DFT results

[r²SCAN+rVV10] non-polar orthorhombic (Pbcn) HfO2 with Ce on 12.5% of the cation sites, with the dopants clustered on neighbouring sites, fully relaxed Hf28Ce4O64 supercell: effective coordination number of Ce = 6.0, mean bond length of Ce = 2.247 Å, effective coordination number of Hf = 5.8, mean bond length of Hf = 2.084 Å, effective coordination number of O = 2.9, mean bond length of O = 2.099 Å
[RPBE-D3//r²SCAN+rVV10] GeH4 on clean amorphous InGaZnO4, non-dissociative adsorption, θ = 0.86 nm⁻² (remark: not checked against measurements; one small patch, and a learned potential made the glass): adsorption energy (negative if bound) = -0.55 eV